Calculated properties

| formula | symmetry | case | theory | result |
|---|---|---|---|---|
| L12 Ni₃Si | - | (110) plane strained biaxially by +2% | DFT-PBEsol | N(E) within ~0.2 eV of EF 0.572 states/eV per atom; mean carrier speed at the Fermi energy 1.482 10⁵ m/s; E_strain 11.45 meV/atom; mean in-plane stress (negative in compression) 8.621 GPa |
| Yb₃Ag₂HgGe₃ | Amm2 | - | LAK | N(E) within ~0.4 eV of EF 0.480 states/eV per atom |